| Crystal | System | Method | Remark | Energy barrier for permeation from the gas phase to the highest saddle point on the most favourable path through the glass [eV] | Bottleneck energy of the easiest diffusion path through the glass, relative to the most stable site [eV] |
|---|---|---|---|---|---|
| glassy SiO2 | one H2O molecule, diffusion bottleneck in a single cell, its center 2.48 Å from the closest atom of the guest-free glass, closest contact d(H–O) = 1.86 Å | r2SCAN on r2SCAN+rVV10 geometries | the same calculation in r2SCAN+rVV10 missed its lab check on average over such films; a learned potential made the glass; the gas only turns or shifts at the saddle; the barrier is only a lower bound for its path; one of the path's saddles is unconfirmed, so the barrier may be too low; the top is approximate, as no saddle converged | -0.05 | 0.28 |
| amorphous SiO2 (OH/Si = 1/6, modeled as Si36O75H6) | one triplet O2 molecule, in the ring of 11 Si and 11 O atoms forming one cell's bottleneck, centred 1.69 Å from the nearest atom of the undisturbed network, closest approach 2.45 Å (O to O) | r2SCAN on r2SCAN+rVV10 geometries | not checked against measurements; the glass is a bond-switching model; the search can miss sites where the gas takes an electron or reacts | 1.03 | 1.12 |